Cu adatom on free-standing single-layer 1H-MoS₂ under 4% biaxial tensile strain, with one S vacancy in the top face and one in the bottom face as close as possible; rev-vdW-DF2 on r²SCAN+rVV10 geometries (remark: the same calculation in r2SCAN+rVV10 missed its lab check); E_ads at the most favorable site, referenced to the isolated atom, positive for binding: 3.11 eV; transition-state energy relative to the isolated atom, for passage through the sheet: -2.08 eV; energy at the most stable site relative to an adatom on the pristine sheet: -1.41 eV; energy relative to an adatom on the pristine sheet at the transition state for passing through: -0.37 eV
Cu adatom on a free-standing InSe monolayer containing a single top-layer Se vacancy; HSE06+rVV10 on r²SCAN+rVV10 geometries (remark: the same calculation in r2SCAN+rVV10 missed its lab check); E_ads at the most favorable site, referenced to the isolated atom, positive for binding: 2.64 eV; transition-state energy relative to the isolated atom, for passage through the sheet: -1.53 eV; energy at the most stable site relative to an adatom on the pristine sheet: -1.50 eV; energy relative to an adatom on the pristine sheet at the transition state for passing through: -0.39 eV
one Ta atom on free-standing monolayer 1H-WSe2 with two neighbouring Se vacancies in the upper face; rev-vdW-DF2 on r²SCAN+rVV10 geometries (remark: the same calculation in r2SCAN+rVV10 missed its lab check); E_ads at the most favorable site, referenced to the isolated atom, positive for binding: 6.87 eV; transition-state energy relative to the isolated atom, for passage through the sheet: -2.10 eV; energy at the most stable site relative to an adatom on the pristine sheet: -5.05 eV; energy relative to an adatom on the pristine sheet at the transition state for passing through: -0.28 eV
one W atom on free-standing pristine monolayer h-BN, at 6% biaxial tension; HSE06+rVV10 on r²SCAN+rVV10 geometries (remark: the same calculation in r2SCAN+rVV10 missed its lab check); E_ads at the most favorable site, referenced to the isolated atom, positive for binding: 0.45 eV; transition-state energy relative to the isolated atom, for passage through the sheet: 1.50 eV
single Fe adatom on suspended graphene with a Stone–Wales (55-77) defect; RPBE on r²SCAN+rVV10 geometries (remark: the same calculation in r2SCAN+rVV10 missed its lab check); E_ads at the most favorable site, referenced to the isolated atom, positive for binding: 0.69 eV; transition-state energy relative to the isolated atom, for passage through the sheet: 1.90 eV; energy at the most stable site relative to an adatom on the pristine sheet: -0.71 eV; energy relative to an adatom on the pristine sheet at the transition state for passing through: 1.87 eV
tetragonal Al₂Cu [I4/mcm], interstitial C paired with interstitial H, θ-phase supercell with 96 lattice sites, C–H distance 1.13 Å, 2 shared host neighbours, 4 Al around C and 2 around H; r2SCAN meta-GGA (remark: not checked against measurements); binding energy (positive for attraction): -0.609 eV
Ag adatom on free-standing graphene with a tetravacancy (one C and its three nearest neighbours removed); rev-vdW-DF2 on r²SCAN+rVV10 geometries (remark: the same calculation in r2SCAN+rVV10 missed its lab check); E_ads at the most favorable site, referenced to the isolated atom, positive for binding: 0.55 eV; transition-state energy relative to the isolated atom, for passage through the sheet: -0.72 eV; energy at the most stable site relative to an adatom on the pristine sheet: -0.39 eV; energy relative to an adatom on the pristine sheet at the transition state for passing through: -0.55 eV
single In atom on freestanding monolayer 1H-WSe₂ with an O_Se substitutional defect in the upper face; RPBE on r²SCAN+rVV10 geometries (remark: the same calculation in r2SCAN+rVV10 missed its lab check); E_ads at the most favorable site, referenced to the isolated atom, positive for binding: 0.36 eV; transition-state energy relative to the isolated atom, for passage through the sheet: 5.60 eV; energy at the most stable site relative to an adatom on the pristine sheet: -0.26 eV; energy relative to an adatom on the pristine sheet at the transition state for passing through: 5.70 eV
isolated Cl atom on free-standing pristine single-layer 1H-WS₂; rev-vdW-DF2 on r²SCAN+rVV10 geometries (remark: barely checked against measurements); adsorption energy E_ads at the most favourable site (referenced to the free atom, positive means bound): 0.96 eV; energy relative to ½ Cl2 (at its deepest site): 0.45 eV
one K atom on free-standing monolayer 1H-WSe2 with a vacancy of one W and all its six Se neighbours; RPBE on r²SCAN+rVV10 geometries (remark: the same calculation in r2SCAN+rVV10 missed its lab check; the empty opening is metastable); E_ads at the most favorable site, referenced to the isolated atom, positive for binding: 2.86 eV; transition-state energy relative to the isolated atom, for passage through the sheet: -1.93 eV; energy at the most stable site relative to an adatom on the pristine sheet: -2.40 eV; energy relative to an adatom on the pristine sheet at the transition state for passing through: -1.47 eV
Pb (single atom) / free-standing pristine 1L 1T-SnS₂; RPBE on r²SCAN+rVV10 geometries (remark: the same calculation in r2SCAN+rVV10 missed its lab check; may not be converged); E_ads at the most favorable site, referenced to the isolated atom, positive for binding: 1.84 eV
Cu [Fm-3m], Ni-O pair (Ni on Cu's site and interstitial O), 108-site supercell, 3.15 Å apart, sharing 3 host neighbours, O beside 6 Cu; RPBE on rescaled r²SCAN geometries (remark: not checked against measurements); binding energy (positive for attraction): -0.069 eV
single Sn adatom on suspended graphene containing a divacancy with its 4 edge atoms alternately replaced by N and O; RPBE on r²SCAN+rVV10 geometries (remark: the same calculation in r2SCAN+rVV10 missed its lab check); E_ads at the most favorable site, referenced to the isolated atom, positive for binding: 1.60 eV; transition-state energy relative to the isolated atom, for passage through the sheet: 0.52 eV; energy at the most stable site relative to an adatom on the pristine sheet: -1.62 eV; energy relative to an adatom on the pristine sheet at the transition state for passing through: 0.50 eV
one Br atom on free-standing monolayer h-BN with a single N vacancy, the relaxed defect's two sides differ, and one is called the upper; HSE06-D3(BJ) on r²SCAN+rVV10 geometries (remark: barely checked against measurements); adsorption energy E_ads at the most favourable site (referenced to the free atom, positive means bound): 4.08 eV; energy relative to ½ Br2 (at its deepest site): -2.93 eV; energy relative to an adatom on the pristine sheet (at its deepest site): -3.65 eV
isolated Ti atom on substrate-free 1H-WSe₂ single layer with two side-by-side through-thickness Se divacancies; RPBE on r²SCAN+rVV10 geometries (remark: the same calculation in r2SCAN+rVV10 missed its lab check); E_ads at the most favorable site, referenced to the isolated atom, positive for binding: 4.45 eV; transition-state energy relative to the isolated atom, for passage through the sheet: -3.19 eV; energy at the most stable site relative to an adatom on the pristine sheet: -3.27 eV; energy relative to an adatom on the pristine sheet at the transition state for passing through: -2.01 eV
single W atom on suspended single-layer 1H-WS₂ with one V_S in the top face; rev-vdW-DF2 on r²SCAN+rVV10 geometries (remark: the same calculation in r2SCAN+rVV10 missed its lab check); E_ads at the most favorable site, referenced to the isolated atom, positive for binding: 4.91 eV; transition-state energy relative to the isolated atom, for passage through the sheet: -0.92 eV; energy at the most stable site relative to an adatom on the pristine sheet: -3.28 eV; energy relative to an adatom on the pristine sheet at the transition state for passing through: 0.71 eV
Al [Fm-3m], Ru-Ru pair (Ru on Al's site), 108-site supercell; RPBE on rescaled r²SCAN geometries (remark: the same calculation in r2SCAN missed its lab check on indium's pairs in Cu and Ag; takes r2SCAN's k-mesh correction, which is too large for this functional; the interaction reaches far, so further shells and periodic images may matter; may not be converged with the k-mesh); maximum binding energy among the configurations examined (attraction positive): 0.203 eV
Cu adatom on a free-standing GaSe monolayer containing a single top-layer Se vacancy; r²SCAN+rVV10 (remark: this method missed its lab check); E_ads at the most favorable site, referenced to the isolated atom, positive for binding: 3.41 eV; transition-state energy relative to the isolated atom, for passage through the sheet: -1.80 eV; most favorable site energy measured from bulk copper: 0.73 eV; ETS for penetration vs. bulk Cu: 2.33 eV; energy at the most stable site relative to an adatom on the pristine sheet: -2.31 eV; energy relative to an adatom on the pristine sheet at the transition state for passing through: -0.71 eV
single Al atom on suspended single-layer 1H-MoS₂ with one V_S in the top face; r²SCAN+rVV10 (remark: this method missed its lab check); E_ads at the most favorable site, referenced to the isolated atom, positive for binding: 2.97 eV; transition-state energy relative to the isolated atom, for passage through the sheet: 1.20 eV; most favorable site energy measured from bulk aluminum: 0.77 eV; ETS for penetration vs. bulk Al: 4.94 eV; energy at the most stable site relative to an adatom on the pristine sheet: -1.39 eV; energy relative to an adatom on the pristine sheet at the transition state for passing through: 2.78 eV
one Fe adatom on free-standing monolayer h-BN with a four-atom hole (one N and its three neighbours) whose 6 rim atoms each carry one H; HSE06+rVV10 on r²SCAN+rVV10 geometries (remark: the same calculation in r2SCAN+rVV10 missed its lab check); E_ads at the most favorable site, referenced to the isolated atom, positive for binding: 0.12 eV; transition-state energy relative to the isolated atom, for passage through the sheet: 0.67 eV; energy at the most stable site relative to an adatom on the pristine sheet: -0.13 eV; energy relative to an adatom on the pristine sheet at the transition state for passing through: 0.66 eV
one Cr atom on defect-free freestanding single-layer 1H-MoS₂; r²SCAN+rVV10 (remark: this method missed its lab check); E_ads at the most favorable site, referenced to the isolated atom, positive for binding: 1.37 eV; transition-state energy relative to the isolated atom, for passage through the sheet: 1.71 eV; most favorable site energy measured from bulk chromium: 2.38 eV; ETS for penetration vs. bulk Cr: 5.46 eV
one Sr atom on free-standing monolayer h-BN with a six-atom hole (one ring); r²SCAN+rVV10 (remark: this method missed its lab check); E_ads at the most favorable site, referenced to the isolated atom, positive for binding: 6.44 eV; most favorable site energy measured from bulk strontium: -4.46 eV; energy at the most stable site relative to an adatom on the pristine sheet: -6.21 eV
Pd adatom on free-standing single-layer 1H-MoS₂ under 6% biaxial tensile strain, with one S vacancy in the top face and one in the bottom face as close as possible; HSE06+rVV10 on r²SCAN+rVV10 geometries (remark: the same calculation in r2SCAN+rVV10 missed its lab check); E_ads at the most favorable site, referenced to the isolated atom, positive for binding: 4.61 eV; transition-state energy relative to the isolated atom, for passage through the sheet: -4.81 eV; energy at the most stable site relative to an adatom on the pristine sheet: -2.12 eV; energy relative to an adatom on the pristine sheet at the transition state for passing through: -2.32 eV
single Li atom on free-standing graphene with a four-atom hole made by removing one C and the three atoms bonded to it, whose 6 rim atoms each carry one H; rev-vdW-DF2 on r²SCAN+rVV10 geometries (remark: the same calculation in r2SCAN+rVV10 missed its lab check); E_ads at the most favorable site, referenced to the isolated atom, positive for binding: 1.99 eV; transition-state energy relative to the isolated atom, for passage through the sheet: -1.40 eV; energy at the most stable site relative to an adatom on the pristine sheet: -0.68 eV; energy relative to an adatom on the pristine sheet at the transition state for passing through: -0.09 eV
single Mg atom on freestanding monolayer 1H-TaS₂ with an O_S substitutional defect in the upper face; rev-vdW-DF2 (remark: the same calculation in r2SCAN+rVV10 missed its lab check); E_ads at the most favorable site, referenced to the isolated atom, positive for binding: 2.85 eV; transition-state energy relative to the isolated atom, for passage through the sheet: 0.88 eV; most favorable site energy measured from bulk magnesium: -1.48 eV; ETS for penetration vs. bulk Mg: 2.25 eV; energy at the most stable site relative to an adatom on the pristine sheet: -0.35 eV; energy relative to an adatom on the pristine sheet at the transition state for passing through: 3.38 eV
Zn (single atom) / free-standing pristine 1L 1T-HfS₂; rev-vdW-DF2 on r²SCAN+rVV10 geometries (remark: the same calculation in r2SCAN+rVV10 missed its lab check); E_ads at the most favorable site, referenced to the isolated atom, positive for binding: 0.15 eV
one Ir atom on defect-free freestanding single-layer 1H-WSe₂; r²SCAN+rVV10 (remark: this method missed its lab check); E_ads at the most favorable site, referenced to the isolated atom, positive for binding: 2.70 eV; transition-state energy relative to the isolated atom, for passage through the sheet: -1.20 eV; most favorable site energy measured from bulk iridium: 4.88 eV; ETS for penetration vs. bulk Ir: 6.38 eV
one Pb atom on free-standing graphene with a six-atom hole (one ring) whose 6 rim atoms are replaced by O; r²SCAN+rVV10 (remark: this method missed its lab check); E_ads at the most favorable site, referenced to the isolated atom, positive for binding: 0.92 eV; most favorable site energy measured from bulk lead: 2.18 eV; energy at the most stable site relative to an adatom on the pristine sheet: -0.45 eV
one Cs atom on defect-free freestanding single-layer 1H-WS₂; HSE06+rVV10 on r²SCAN+rVV10 geometries (remark: the same calculation in r2SCAN+rVV10 missed its lab check); E_ads at the most favorable site, referenced to the isolated atom, positive for binding: 1.67 eV; transition-state energy relative to the isolated atom, for passage through the sheet: 13.08 eV
one Re atom on free-standing monolayer h-BN with a single B vacancy; rev-vdW-DF2 on r²SCAN+rVV10 geometries (remark: the same calculation in r2SCAN+rVV10 missed its lab check; a second code binds it more weakly); E_ads at the most favorable site, referenced to the isolated atom, positive for binding: 9.20 eV; transition-state energy relative to the isolated atom, for passage through the sheet: -8.09 eV
one Se atom on pristine 2D SiO₂ (freestanding hexagonal bilayer); r²SCAN+rVV10 (remark: barely checked against measurements); adsorption energy E_ads at the most favourable site (referenced to the free atom, positive means bound): 0.17 eV
lone V atom on free-standing graphene with a V3 trivacancy; r²SCAN+rVV10 (remark: this method missed its lab check); E_ads at the most favorable site, referenced to the isolated atom, positive for binding: 7.50 eV; most favorable site energy measured from bulk vanadium: -2.59 eV; energy at the most stable site relative to an adatom on the pristine sheet: -6.42 eV